Computed values

Crystal; Case; Theory; Remark; Result
clean Ru(0001); "reaction CoCp2 → C10H9Co* + H* (by C-H scission; CoCp2 = bis(cyclopentadienyl)cobalt) at a full inhibitor layer of (dimethylamino)trimethylsilane (bound by SiMe3(NMe2) → SiC5H14N* + ½ H2; 1.9 per nm²), less one molecule per cell,, 1.57 nm² cell"; optB88-vdW//r2SCAN+rVV10; "not checked against measurements; an unconfirmed saddle"; "ETS relative to the separated reactants -1.07 eV; ETS − EIS, with the adsorbed state as initial state (IS) 0.30 eV; ETS(inhibited) − ETS(uninhibited), each at its best site 0.22 eV"
a-HfO₂ slab with 6.7 surface OH per nm²; "reaction MoCl5 → MoCl4* + Cl* at a full inhibitor layer of acetylacetone (enol) (bound by Hacac + OH* → C5H7O2* + H2O; 3.3 per nm²), less one molecule per cell,, 1.19 nm² cell"; rev-vdW-DF2//r2SCAN+rVV10; "not checked against measurements; one patch of a glass that a learned potential made; the inhibitors move aside, over an unknown barrier; the top may be a constrained point on the way into the layer"; "ETS relative to the separated reactants -0.26 eV; ETS(inhibited) − ETS(uninhibited), each at its best site 1.91 eV"
clean W(110); "reaction [C2H5O]* + MoO2Cl2 → Cl* + [C2H5O]MoO2Cl* at a full inhibitor layer of ethanol (bound by EtOH → C2H5O* + ½ H2; 6.7 per nm²), less one molecule per cell,, 1.48 nm² cell"; rev-vdW-DF2//r2SCAN+rVV10; "not checked against measurements; the reference layer relaxed to a lower form; the top may be a constrained point on the way into the layer"; ETS relative to the separated reactants -0.17 eV